BaRh₂Se₄O₁₂ (space group P2/c) by r2SCAN -> CBM effective mass 1.90 mₑ
Mg₂Li₂Si₄O₁₁ (space group P-1) by r2SCAN -> CBM effective mass 0.50 mₑ
K3NbO3S (space group P21/m) by r2SCAN -> CBM effective mass 0.61 mₑ
PtNi₂Na₂O₆ (space group C2/m) by r2SCAN+U -> CBM effective mass 2.80 mₑ
PaNa₂Te₃ (space group C2/m) by r2SCAN+rVV10 -> CBM effective mass 10.00 mₑ
Mo₂LaCaO₈ (space group I-4) by r2SCAN+U -> CBM effective mass 4.20 mₑ
CdNpI6 (space group P-31m) by r2SCAN+rVV10 -> CBM effective mass 8.90 mₑ
CuRb₄CsSb₂ (space group R-3m) by r2SCAN+rVV10 -> CBM effective mass 0.23 mₑ
MoSrO₄ (space group C2/m) by r2SCAN -> CBM effective mass 2.20 mₑ
Sc₂TlKS₄ (space group P-6m2) by r2SCAN -> CBM effective mass 0.96 mₑ
Tl2GeCl2F4 (space group C2/m) by r2SCAN+rVV10 -> CBM effective mass 0.84 mₑ
KFrS (space group P4/nmm) by r2SCAN+rVV10 -> CBM effective mass 0.28 mₑ
IrRa₃O₆ (space group C2/m) by r2SCAN -> CBM effective mass 1.80 mₑ
Rb₃AmP₂O₈ (space group P-3m1) by r2SCAN -> CBM effective mass 47.00 mₑ
CsErSiS4 (space group P212121) by r2SCAN+rVV10 -> CBM effective mass 1.50 mₑ
HgMg₃O₄ (space group Cmmm) by r2SCAN -> CBM effective mass 0.27 mₑ